First-principles data

Q: What does r²SCAN+rVV10 give for monoclinic As2BaIn2 (space group P2/m)?
A: The elastic constant C11 is 75.5 GPa, the elastic constant C12 is 39.2 GPa, the elastic constant C13 is 21.2 GPa, the elastic constant C22 is 94.2 GPa, the elastic constant C23 is 12.6 GPa and the elastic constant C33 is 105 GPa.

Task: estimate the r²SCAN shifted to the HSE06 gap result for trigonal AgAuS4V2 (space group P-3m1).
Answer: ordinary refractive index at 589 nm 3.19 and RI at 589 nm (along c) 3.32

Q: What does r2SCAN meta-GGA give for orthorhombic Co5IrZr6 (space group Cmmm)?
A: The average volume per atom is 16.8 A^3/atom.

Task: estimate the r2SCAN meta-GGA result for orthorhombic Au7Ge4Sr3 (space group Imm2).
Answer: enthalpy of formation -0.54 eV atom⁻¹

Q: What does r²SCAN+U give for rhombohedral AlBi2FeO6 (space group R3)?
A: The DOS effective mass md* of the conduction band is 5.9 mₑ, the effective density of states in the conduction band at 300 K is 3.6e+20 cm^-3, the energy difference from the first conduction band to the next with the same spin is 0.04 eV, the hole effective mass is 2.8 mₑ, the hole density-of-states effective mass is 8.7 mₑ and the NV (300 K) is 6.5e+20 cm^-3.

Q: What does r2SCAN meta-GGA give for orthorhombic B2NbNi (space group Pnma)?
A: The ρλ along the worst axis is 14.5 ×10⁻¹⁶ Ω m².

Task: estimate the r2SCAN meta-GGA result for rhombohedral AgCuPd2 (space group R3m).
Answer: mean imaginary part of the interband dielectric function from 800 to 2500 nm 25

Q: What does r²SCAN+rVV10 give for monoclinic PSbTe2Y4 (space group P2/m)?
A: The P 3p-band center vs. EF (occupied states) is -3.39 eV, the tellurium 5s occupation number per atom is 1.6, the Te 5s-band center vs. EF (occupied states) is -12.44 eV, the tellurium 5p occupation number per atom is 4.6 and the Te 5p-band center vs. EF (occupied states) is -4.07 eV.

Task: estimate the r2SCAN meta-GGA result for triclinic CoSn2Y (space group P-1).
Answer: DOS at the Fermi level (SOC included) 0.30 per eV per atom

Task: estimate the r²SCAN+rVV10 result for tetragonal AgAlCl4 (space group I-4).
Answer: CBM effective mass 0.46 mₑ

Task: estimate the r2SCAN meta-GGA result for Y5PdSe4 (space group C2/m).
Answer: ρλ along the worst axis 47.9 ×10⁻¹⁶ Ω m²

Q: What does r2SCAN meta-GGA give for Rh3InSnSe2 (space group R-3m)?
A: The Sn 5s-band center vs. EF (occupied states) is -7.71 eV, the tin 5p occupation number per atom is 2.3, the Sn 5p-band center vs. EF (occupied states) is -3.59 eV, the selenium 4p occupation number per atom is 4.2 and the Se 4p-band center vs. EF (occupied states) is -4.48 eV.